amorphous In-Ga-Zn-O (In:Ga:Zn = 1:1:4), Zn atom (with a share of the trapped electrons; neighbours O at 1.97, 2.05 and 2.07 Å; nearest metal Zn at 2.50 Å; 1.58 Å from the defect) at an O vacancy holding one H (charge -1; as H on metal; the missing O was bonded to 4 Zn; nearest metals Zn at 1.1 Å, Zn at 1.6 Å, Zn at 2.2 Å, Zn at 3.2 Å and Zn at 3.3 Å)
functional: HSE06 on r2SCAN geometries
remark: such values missed their lab check; a learned potential made the glass; metals trap two of the electrons, and in HSE06 such forms are almost never as stable as charge +1; includes a lasting rearrangement of the glass
⁶⁷Zn quadrupolar coupling constant C_Q: -12.7 MHz
quadrupolar asymmetry parameter η_Q: 0.05